Calculated properties

Sc3InB4Sb2 (P-3m1)
functional: DFT (r2SCAN)
volume: 16.3 Å³ per atom

triclinic Co2Sb3As (P-1)
functional: DFT (r2SCAN)
volume: 18.9 Å³ per atom